{"formula": "Sn₄Sr", "sg": "Cmcm, no. 63", "xc": "PBE", "DOS near EF (about ±0.4 eV) [states/eV per atom]": 0.479}